Q: What does rev-vdW-DF2 give for Ta2Nb3C2N3 (Amm2, no. 38)?
A: The electronic density of states near the Fermi level (within about 0.2 eV) is 0.494 states/eV per atom.

Q: What does DFT (r2SCAN) give for CuGaCr2Se6 (R3, no. 146) (ε_[0001] = +1%, uniaxial)?
A: The electronic density of states near the Fermi level (within about 0.2 eV) is 0.341 states/eV per atom, the spin polarization near the Fermi level is 51.05 % and the maximum spin magnetic moment on a single atom is 2.882 μB.

Q: What does LAK give for NaAlGe (P4/nmm, no. 129)?
A: The electronic density of states near the Fermi level (within about 0.2 eV) is 0.092 states/eV per atom.

Task: estimate the DFT (LDA) result for body-centered cubic Ti.
Answer: electronic density of states near the Fermi level (within about 0.2 eV) 2.283 states/eV per atom and mean magnitude of the group velocity on the Fermi surface 3.000 10⁵ m/s

Task: estimate the optB88-vdW result for Ga4N3As (P3m1, no. 156) (+3% [1-100] uniaxial strain, lateral dimensions fixed).
Answer: electronic density of states near the Fermi level (within about 0.2 eV) 0.101 states/eV per atom

Task: estimate the DFT (PBEsol) result for cubic perovskite SrCoO3 (biaxially strained by +0.5% in the (001) plane).
Answer: electronic density of states near the Fermi level (within about 0.2 eV) 0.669 states/eV per atom, spin polarization near the Fermi level -74.61 %, maximum spin magnetic moment on a single atom 1.776 μB, energy difference ΔE with respect to the unstrained lattice 0.354 meV atom⁻¹ and avg. in-plane stress (+ = tension) 1.236 GPa
Experiment gives unstrained SrCoO3 (cubic perovskite, Pm-3m) an ordered moment of 2.1 μB (polycrystal, for Co, electrochemical synthesis).

Q: What does DFT (PBEsol) give for PtNi3Si4 (R3, no. 146) (at a pressure of 3 GPa)?
A: The electronic density of states near the Fermi level (within about 0.2 eV) is 0.363 states/eV per atom.

Task: estimate the DFT (PBEsol) result for ordered PtSi0.25Ge0.75 (Pm, no. 6).
Answer: electronic density of states near the Fermi level (within about 0.2 eV) 0.245 states/eV per atom

Task: estimate the PBE+D3(BJ) result for 4H-Ag (+4.5% [0001]/[11-20] shear strain) (remark: doubtful: the differences between the cells may be largely numerical noise or rounding).
Answer: electronic density of states near the Fermi level (within about 0.2 eV) 0.274 states/eV per atom

Task: estimate the DFT (LDA) result for a nanosheet of MoTe2 (in-plane uniaxial ε = +2%, ⊥ shortest lattice translation, other dimensions kept constant) (remark: doubtful).
Answer: electronic density of states near the Fermi level (within about 0.2 eV) 0.240 states/eV per atom

Task: estimate the DFT (PBE) result for Cu2CdSnO4 (P-3m1, no. 164) (biaxially strained by +1.6% in the (11-20) plane) (remark: doubtful: the average over energy may be far from the value at the Fermi level itself, and can even change the other way).
Answer: electronic density of states near the Fermi level (within about 0.2 eV) 0.626 states/eV per atom

Q: What does DFT (LDA) give for TaRuRhCo (Pmmm, no. 47) (at a pressure of 5 GPa)?
A: The electronic density of states near the Fermi level (within about 0.2 eV) is 0.939 states/eV per atom and the mean magnitude of the group velocity on the Fermi surface is 3.773 10⁵ m/s.

Q: What does DFT (LDA) give for PbOsPAs (P3m1)?
A: The electronic density of states near the Fermi level (within about 0.2 eV) is 0.624 states/eV per atom and the mean magnitude of the group velocity on the Fermi surface is 4.671 10⁵ m/s.

Task: estimate the GFN1-xTB (tight binding) result for ordered Si0.5Ge0.5 (P6_3/mmc, no. 194).
Answer: electronic density of states near the Fermi level (within about 0.2 eV) 0.495 states/eV per atom, mean magnitude of the group velocity on the Fermi surface 6.307 10⁵ m/s and relative energy E_rel (reference: R-3m structure) 371.1 meV atom⁻¹

Q: What does DFT (PBE) give for anti-NiAs-type NbN (biaxially strained by +2.4% in the (0001) plane)?
A: The electronic density of states near the Fermi level (within about 0.2 eV) is 0.241 states/eV per atom and the mean magnitude of the group velocity on the Fermi surface is 4.778 10⁵ m/s.

Task: estimate the DFT (LDA) result for ZrTiSiGe (Pm).
Answer: electronic density of states near the Fermi level (within about 0.2 eV) 0.274 states/eV per atom

Q: What does DFT (PBE) give for In2NAs (P3m1, no. 156)?
A: The electronic density of states near the Fermi level (within about 0.2 eV) is 0.199 states/eV per atom.

Q: What does DFT (PBE) give for Co3PtGeSi3 (R3, no. 146)?
A: The electronic density of states near the Fermi level (within about 0.2 eV) is 0.460 states/eV per atom.

Q: What does DFT (PBEsol) give for Na2MnCoAs2 (P-4m2) (-0.8% biaxial strain in the (110) plane) (remark: doubtful)?
A: The electronic density of states near the Fermi level (within about 0.2 eV) is 0.664 states/eV per atom, the spin polarization near the Fermi level is -9.06 %, the maximum spin magnetic moment on a single atom is 2.287 μB, the energy difference ΔE with respect to the unstrained lattice is 0.821 meV atom⁻¹ and the avg. in-plane stress (+ = tension) is -0.881 GPa.

Task: estimate the PBE+D3(BJ) result for VS2 (P-3m1, no. 164).
Answer: electronic density of states near the Fermi level (within about 0.2 eV) 0.687 states/eV per atom, mean magnitude of the group velocity on the Fermi surface 3.398 10⁵ m/s, polycrystalline shear modulus in the Voigt-Reuss-Hill approximation 44.79 GPa, polycrystalline Young's modulus (Hill) 106.0 GPa, elastic stiffness coefficient c11 195.9 GPa and elastic stiffness coefficient c12 32.22 GPa

Q: What does revPBE+D3(BJ) give for Hg2SbCl (R3m, no. 160)?
A: The electronic density of states near the Fermi level (within about 0.2 eV) is 0.175 states/eV per atom and the mean magnitude of the group velocity on the Fermi surface is 3.691 10⁵ m/s.

Q: What does DFT (PBEsol) give for ZrMoN2 (P-3m1, no. 164) ((0001)-plane biaxial strain: -4.5%, cell clamped out of plane)?
A: The electronic density of states near the Fermi level (within about 0.2 eV) is 0.263 states/eV per atom.

Task: estimate the DFT (r2SCAN) result for FeNi2RuSi4 (Pm, no. 6) (at a pressure of 6 GPa).
Answer: electronic density of states near the Fermi level (within about 0.2 eV) 0.330 states/eV per atom

Task: estimate the WC result for rock salt VN.
Answer: electronic density of states near the Fermi level (within about 0.2 eV) 0.838 states/eV per atom and mean magnitude of the group velocity on the Fermi surface 4.354 10⁵ m/s

Task: estimate the DFT (PBE) result for Ta3Al5 (Pmmm, no. 47) (+5.4% [010]/[100] shear strain).
Answer: electronic density of states near the Fermi level (within about 0.2 eV) 0.491 states/eV per atom, energy difference ΔE with respect to the unstrained lattice 16.88 meV atom⁻¹ and shear stress σ_s 6.051 GPa

Q: What does DFT (PBE) give for Ta3Nb3C2N (P3, no. 143)?
A: The electronic density of states near the Fermi level (within about 0.2 eV) is 0.338 states/eV per atom.

Task: estimate the DFT (PBEsol) result for AuAlV2O6 (Pmm2, no. 25) (at a pressure of 5 GPa).
Answer: electronic density of states near the Fermi level (within about 0.2 eV) 0.394 states/eV per atom

Task: estimate the DFT (r2SCAN) result for SrAuMnAs2 (I-4m2, no. 119).
Answer: electronic density of states near the Fermi level (within about 0.2 eV) 0.255 states/eV per atom, spin polarization near the Fermi level 59.43 % and maximum spin magnetic moment on a single atom 4.086 μB

Task: estimate the DFT (LDA) result for LiAlPb2O6 (P4/mmm, no. 123) (remark: doubtful).
Answer: electronic density of states near the Fermi level (within about 0.2 eV) 0.184 states/eV per atom

Q: What does DFT (PBEsol) give for η2-AlCu ((001)-plane biaxial strain: +3%, cell clamped out of plane)?
A: The electronic density of states near the Fermi level (within about 0.2 eV) is 0.216 states/eV per atom, the energy difference ΔE with respect to the unstrained lattice is 19.84 meV atom⁻¹ and the avg. in-plane stress (+ = tension) is 7.423 GPa.

Q: What does DFT (PBEsol) give for Ni3Fe (C2/m)?
A: The electronic density of states near the Fermi level (within about 0.2 eV) is 1.186 states/eV per atom, the mean magnitude of the group velocity on the Fermi surface is 2.526 10⁵ m/s, the spin polarization near the Fermi level is -71.84 % and the maximum spin magnetic moment on a single atom is 2.614 μB.
When Ni3Fe (Cu3Au type, Pm-3m) is measured, the ordered moment is 2.99 μB (for Fe, ordered state).

Task: estimate the r²SCAN+rVV10 result for HfNb4N5 (Immm, no. 71) (at a pressure of 15 GPa).
Answer: electronic density of states near the Fermi level (within about 0.2 eV) 0.322 states/eV per atom